formula; system; functional; remark; result
anatase TiO2 (101) (bulk I41/amd, free-standing slab, 6 cation layers); 2×1 cell, bare, doped with 2 Lu for Ti and 1 O vacancy per 39 Å² cell, dopants in the middle layers; PBEsol on r²SCAN+rVV10 geometries; not checked against measurements; "solution energy (taking up bixbyite Lu2O3 and giving off rutile TiO2) 0.971 eV per Lu; abs. change in face-to-face E_vac offset (doped vs. undoped) 0.46 eV"
a free-standing (001) film of 6 cation layers cut from monoclinic (P21/c) ZrO2; 2×1 cell, bare, doped with 2 Lu for Zr and 1 O vacancy per 54 Å² cell, dopants in the middle layers; r²SCAN on r²SCAN+rVV10 geometries; "not checked against measurements; the doped film is only metastable"; "E_sol(Lu), bixbyite Lu2O3 consumed, monoclinic ZrO2 released 0.558 eV per Lu; abs. change in face-to-face E_vac offset (doped vs. undoped) 0.09 eV"